## IrO2(100)(O-terminated)/ZrO2(001)/IrO2(100)(O-terminated) supercell in short circuit, with ZrO2 in the monoclinic P21/c phase, 8 cation planes thick, clamped to the polar phase's lattice, twofold axis a along the polar phase's long axis, rutile IrO2 strained to fit the film, single domain
HSE06 band edges on the r2SCAN+rVV10 line-up results
remark: this method missed its lab check; an electrode reconstructed
electron barrier (mean of both interfaces): 2.48 eV
hole barrier (mean of both interfaces): 2.80 eV